Computed values

formula & system & functional & remark & mixing energy relative to isostructural SnHfO3 and GeHfO3 sheets [meV/atom] \\
\hline
SnGeHf2O6 & two-dimensional structure & optB88-vdW & doubtful: the cell and its end members may not have kept one structure & -0.796 \\